Calculated properties

crystal; symmetry; case; theory; remark; defect formation energy [eV]
AlN2Sc; Pmc21, No. 26; neutral Al-site vacancy, 32-atom supercell, elemental reference states; HSE; doubtful: it includes the strain energy of another functional's geometry; 7.16